1. amorphous In-Zn-O with In:Zn = 5:1, O atom (bonded to 4 In; 1.80 Å from the defect) at an O vacancy holding one H (charge -1; as H on metal; the missing O was bonded to 3 In; nearest metals In at 1.8 Å, In at 2.1 Å, In at 2.4 Å, In at 3.4 Å and In at 3.6 Å): r2SCAN (remark: such values missed their lab check; a learned potential made the glass; it may ionize in a larger cell; metals trap two of the electrons, and in HSE06 such forms are almost never as stable as charge +1; the sign means little, as η is near 1) quadrupole coupling C_Q of ¹⁷O -3.30 MHz, field-gradient asymmetry η 0.91
2. amorphous Ga-Zn-O with Ga:Zn = 1:1, O atom (bonded to 1 Ga and 2 Zn; 3.86 Å from the defect) at interstitial H (charge +1; as a hydroxyl; nearest metals Zn at 2.3 Å, Zn at 2.3 Å, Ga at 2.4 Å, Zn at 2.5 Å and Ga at 3.0 Å): LAK on r2SCAN geometries (remark: such values missed their lab check; a learned potential made the glass) quadrupole coupling C_Q of ¹⁷O 3.64 MHz
3. amorphous In-Zn-O with In:Zn = 1:2, O atom (bonded to 2 In and 2 Zn; 3.41 Å from the defect) at an O vacancy with one H 2.9 Å away (charge -1; as H on metal; the missing O was bonded to 4 Zn; the metals nearest to the vacant site are Zn at 1.5 Å, Zn at 1.6 Å, Zn at 1.8 Å, Zn at 2.3 Å and Zn at 3.2 Å): r2SCAN (remark: such values missed their lab check; a learned potential made the glass; it may ionize in a larger cell; metals trap two of the electrons, and in HSE06 such forms are almost never as stable as charge +1) quadrupole coupling C_Q of ¹⁷O 1.83 MHz, field-gradient asymmetry η 0.72
4. amorphous Ga-Zn-O with Ga:Zn = 2:1, O atom (bonded to 3 Ga; 2.64 Å from the defect) at an O vacancy holding one H (charge -1; as H on metal; the missing O was bonded to 2 Ga and 2 Zn; nearest metals Ga at 1.8 Å, Zn at 2.1 Å, Zn at 2.1 Å, Ga at 2.4 Å and Ga at 3.3 Å): HSE06 on r2SCAN geometries (remark: such values missed their lab check; a learned potential made the glass; metals trap two of the electrons; includes a lasting rearrangement of the glass) quadrupole coupling C_Q of ¹⁷O 5.48 MHz
5. amorphous In-Ga-O with In:Ga = 1:1, O atom (bonded to 4 In at 2.12 to 2.37 Å), defect-free, melt-quenched sample 8: LAK on r2SCAN geometries (remark: such values missed their lab check; a learned potential made the glass) quadrupole coupling C_Q of ¹⁷O 2.39 MHz
6. amorphous indium gallium zinc oxide with an atomic ratio of In:Ga:Zn = 2:1:3, O atom (bonded to 2 In and 2 Zn at 1.94 to 2.27 Å), defect-free, melt-quenched sample 4: r2SCAN with semicore states (remark: such values missed their lab check; a learned potential made the glass; the sign means little, as η is near 1) quadrupole coupling C_Q of ¹⁷O -2.49 MHz
7. amorphous indium gallium zinc oxide with an atomic ratio of In:Ga:Zn = 1:3:6, O atom (bonded to 1 Ga and 2 Zn; 3.72 Å from the defect) at interstitial H (charge -1; as H on metal; nearest metals Ga at 1.6 Å, Ga at 2.0 Å, Ga at 2.9 Å, In at 3.0 Å and Zn at 3.3 Å): HSE06 on r2SCAN geometries (remark: such values missed their lab check; a learned potential made the glass; usually not the lowest form at this charge) quadrupole coupling C_Q of ¹⁷O 5.66 MHz
8. amorphous In-Zn-O with In:Zn = 2:1, O atom (bonded to 3 In at 2.07 to 2.21 Å), defect-free, melt-quenched sample 6: r2SCAN with semicore states (remark: such values missed their lab check; a learned potential made the glass) quadrupole coupling C_Q of ¹⁷O 5.05 MHz
9. amorphous Ga-Zn-O with Ga:Zn = 1:2, O atom (bonded to 4 Zn at 1.93 to 2.26 Å), defect-free, melt-quenched sample 4: LAK on r2SCAN geometries (remark: such values missed their lab check; a learned potential made the glass) quadrupole coupling C_Q of ¹⁷O 3.71 MHz
10. amorphous In-Ga-O with In:Ga = 1:5, O atom (bonded to 1 In and 2 Ga; 3.05 Å from the defect) at interstitial H (charge +1; as a hydroxyl; nearest metals Ga at 2.3 Å, Ga at 2.5 Å, In at 2.5 Å, Ga at 2.6 Å and Ga at 3.0 Å): r2SCAN (remark: such values missed their lab check; a learned potential made the glass) quadrupole coupling C_Q of ¹⁷O 4.05 MHz, field-gradient asymmetry η 0.46
11. amorphous Ga2O3 (a-Ga2O3), O atom (bonded to 3 Ga; 3.00 Å from the defect) at interstitial H (charge +1; as a hydroxyl; nearest metals Ga at 2.3 Å, Ga at 2.4 Å, Ga at 2.7 Å, Ga at 2.7 Å and Ga at 3.0 Å): HSE06 on r2SCAN geometries (remark: such values missed their lab check; a learned potential made the glass) quadrupole coupling C_Q of ¹⁷O 4.66 MHz
12. amorphous indium gallium zinc oxide with an atomic ratio of In:Ga:Zn = 4:1:1, O atom (bonded to 4 In; 3.13 Å from the defect) at an O vacancy holding one H (charge +1; as H on metal; the missing O was bonded to 4 In; nearest metals In at 2.1 Å, In at 2.2 Å, In at 2.3 Å, In at 2.8 Å and In at 3.8 Å): HSE06 on r2SCAN geometries (remark: such values missed their lab check; a learned potential made the glass; the sign means little, as η is near 1) quadrupole coupling C_Q of ¹⁷O -2.79 MHz
13. amorphous Ga-Zn-O with Ga:Zn = 1:5, O atom (bonded to 2 Ga and 1 Zn; 2.55 Å from the defect) at an O vacancy with one H 2.5 Å away (charge -1; as H on metal; the missing O was bonded to 1 Ga and 3 Zn; the metals nearest to the vacant site are Ga at 1.6 Å, Zn at 1.6 Å, Zn at 1.7 Å, Zn at 2.5 Å and Ga at 3.2 Å): HSE06 on r2SCAN geometries (remark: such values missed their lab check; a learned potential made the glass; metals trap two of the electrons, and in HSE06 such forms are almost never as stable as charge +1) quadrupole coupling C_Q of ¹⁷O 5.56 MHz
14. amorphous indium gallium zinc oxide with an atomic ratio of In:Ga:Zn = 2:3:1, O atom (bonded to 3 Ga; 3.15 Å from the defect) at an O vacancy (charge 0; the missing O was bonded to 2 In and 2 Ga; nearest metals Ga at 1.6 Å, In at 2.0 Å, In at 2.2 Å, Ga at 2.2 Å and Zn at 3.5 Å): HSE06 on r2SCAN geometries (remark: such values missed their lab check; a learned potential made the glass) quadrupole coupling C_Q of ¹⁷O 5.51 MHz
15. amorphous In-Ga-O with In:Ga = 2:1, O atom (bonded to 3 In; 3.11 Å from the defect) at an O vacancy holding two H (charge +2; as one H on metal and a hydroxyl; the missing O was bonded to 2 In and 1 Ga; nearest metals Ga at 1.9 Å, In at 2.2 Å, In at 2.2 Å, In at 3.4 Å and In at 3.7 Å): HSE06 on r2SCAN geometries (remark: such values missed their lab check; a learned potential made the glass) quadrupole coupling C_Q of ¹⁷O 3.51 MHz
16. amorphous In-Ga-O with In:Ga = 3:1, O atom (bonded to 3 In and 1 Ga; 3.59 Å from the defect) at interstitial H (charge +1; as a hydroxyl; nearest metals In at 2.4 Å, In at 2.6 Å, In at 2.6 Å, In at 2.8 Å and In at 2.9 Å): LAK on r2SCAN geometries (remark: such values missed their lab check; a learned potential made the glass) quadrupole coupling C_Q of ¹⁷O 1.59 MHz
17. amorphous indium gallium zinc oxide with an atomic ratio of In:Ga:Zn = 2:1:1, O atom (bonded to 1 In, 1 Ga and 1 Zn; 3.86 Å from the defect) at an O vacancy (charge +2; the missing O was bonded to 1 In and 2 Ga; nearest metals Ga at 1.7 Å, Ga at 2.2 Å, In at 2.3 Å, Zn at 3.1 Å and In at 3.3 Å): r2SCAN (remark: such values missed their lab check; a learned potential made the glass; includes a lasting rearrangement of the glass) quadrupole coupling C_Q of ¹⁷O 4.44 MHz, field-gradient asymmetry η 0.15
18. amorphous indium gallium zinc oxide with an atomic ratio of In:Ga:Zn = 1:4:1, O atom (bonded to 1 In and 2 Ga; to 1 In and 3 Ga without the defect; 2.86 Å from the defect) at an O vacancy holding one H (charge +1; as H on metal; the missing O was bonded to 1 In, 1 Ga and 1 Zn; nearest metals Ga at 1.9 Å, In at 2.2 Å, Zn at 2.2 Å, Ga at 3.4 Å and Ga at 3.6 Å): r2SCAN (remark: such values missed their lab check; a learned potential made the glass) quadrupole coupling C_Q of ¹⁷O 3.33 MHz, field-gradient asymmetry η 0.17
19. amorphous InGaZnO4 cooled from the melt at 3 K/ps, O atom (bonded to 3 In and 1 Zn; 3.45 Å from the defect) at an O vacancy holding one H (charge +1; as H on metal; the missing O was bonded to 1 In, 1 Ga and 1 Zn; nearest metals Zn at 1.8 Å, In at 2.0 Å, Ga at 2.5 Å, Ga at 3.3 Å and In at 3.7 Å): r2SCAN (remark: such values missed their lab check; a learned potential made the glass) quadrupole coupling C_Q of ¹⁷O 2.24 MHz, field-gradient asymmetry η 0.81
20. amorphous indium gallium zinc oxide with an atomic ratio of In:Ga:Zn = 10:1:1, O atom (bonded to 2 In and 1 Ga at 1.82 to 2.14 Å), defect-free, melt-quenched sample 7: LAK on r2SCAN geometries (remark: such values missed their lab check; a learned potential made the glass) quadrupole coupling C_Q of ¹⁷O -4.82 MHz
21. amorphous indium gallium zinc oxide with an atomic ratio of In:Ga:Zn = 3:2:1, O atom (bonded to 1 In, 1 Ga and 2 Zn; 3.10 Å from the defect) at interstitial H (charge +1; as a hydroxyl; nearest metals Ga at 2.2 Å, Ga at 2.4 Å, Zn at 2.5 Å, In at 3.0 Å and In at 3.0 Å): r2SCAN (remark: such values missed their lab check; a learned potential made the glass) quadrupole coupling C_Q of ¹⁷O -4.45 MHz, field-gradient asymmetry η 0.10
22. amorphous In-Ga-Zn oxide (In:Ga:Zn = 3:1:1), O atom (bonded to 2 In and 2 Zn; 3.10 Å from the defect) at an O vacancy holding two H (charge 0; as two H on metals; the missing O was bonded to 3 In and 1 Zn; nearest metals In at 2.1 Å, In at 2.1 Å, Zn at 2.3 Å, In at 2.5 Å and Zn at 2.9 Å): r2SCAN (remark: such values missed their lab check; a learned potential made the glass) quadrupole coupling C_Q of ¹⁷O -2.49 MHz, field-gradient asymmetry η 0.78
23. amorphous Ga-Zn oxide (Ga:Zn = 5:1), O atom (bonded to 3 Ga and 1 Zn at 1.87 to 2.18 Å), defect-free, quenched sample 5: r2SCAN with semicore states (remark: such values missed their lab check; a learned potential made the glass) quadrupole coupling C_Q of ¹⁷O -2.87 MHz
24. amorphous indium gallium zinc oxide with an atomic ratio of In:Ga:Zn = 1:2:1, O atom (bonded to 1 Ga and 2 Zn; 2.68 Å from the defect) at an O vacancy (charge 0; the missing O was bonded to 1 In and 2 Ga; nearest metals Ga at 1.6 Å, Ga at 1.6 Å, In at 2.9 Å, Ga at 3.1 Å and Zn at 3.1 Å): r2SCAN (remark: such values missed their lab check; a learned potential made the glass) quadrupole coupling C_Q of ¹⁷O 5.56 MHz, field-gradient asymmetry η 0.23
25. amorphous In-Zn-O with In:Zn = 1:5, O atom (of a hydroxyl; neighbours Zn at 1.94 Å (which has 4 O), Zn at 2.03 Å (4 O), Zn at 2.26 Å (4 O); H at 0.983 Å; 0.98 Å from the defect) at interstitial H (charge +1; as a hydroxyl; nearest metals Zn at 2.2 Å, Zn at 2.4 Å, Zn at 2.4 Å, Zn at 2.7 Å and In at 2.7 Å): HSE06 on r2SCAN geometries (remark: such values missed their lab check; a learned potential made the glass; includes a lasting rearrangement of the glass; the sign means little, as η is near 1) quadrupole coupling C_Q of ¹⁷O 4.67 MHz, field-gradient asymmetry η 0.83
26. amorphous In-Zn-O with In:Zn = 1:3, O atom (bonded to 1 In and 3 Zn; 2.78 Å from the defect) at interstitial H (charge +1; as a hydroxyl; nearest metals Zn at 2.4 Å, Zn at 2.5 Å, In at 2.6 Å, In at 2.9 Å and Zn at 2.9 Å): HSE06 on r2SCAN geometries (remark: such values missed their lab check; a learned potential made the glass; includes a lasting rearrangement of the glass) quadrupole coupling C_Q of ¹⁷O 2.51 MHz
27. amorphous indium gallium zinc oxide with an atomic ratio of In:Ga:Zn = 2:1:2, O atom (bonded to 2 In and 1 Zn; 3.01 Å from the defect) at interstitial H (charge -1; as H on metal; nearest metals Zn at 1.6 Å, In at 2.1 Å, In at 2.6 Å, In at 3.0 Å and In at 3.4 Å): r2SCAN (remark: such values missed their lab check; a learned potential made the glass; usually not the lowest form at this charge) quadrupole coupling C_Q of ¹⁷O 4.32 MHz, field-gradient asymmetry η 0.84